clean (111) facet of Cu, inhibitor layer of 1,2,4-triazole (bound by triazole → C2H2N3* + ½ H2), slab cell with a surface area of 1.48 nm² by RPBE//r2SCAN+rVV10 (remark: r2SCAN+rVV10 missed its lab check on layers' densities and losses) -> reaction energy per added molecule (from 4 to 4.7 per nm²) 0.51 eV, reaction energy per added molecule (from 4.7 to 5.4 per nm²) 1.81 eV, reaction energy per added molecule (from 5.4 to 6.1 per nm²) 2.52 eV